DFT results

| Crystal | Theory | Remark | E_F − E_v at the interface [eV] |
|---|---|---|---|
| crystalline TaWC2–Al2O3 interface, with 2 O/nm² at the interface | r2SCAN with HSE06 band edges | a learned potential made the glass; doubtful | 3.426 |
| largely disordered Ba3Ru on amorphous HfO2 | r2SCAN with HSE06 band edges | a learned potential made the glass; doubtful | 4.732 |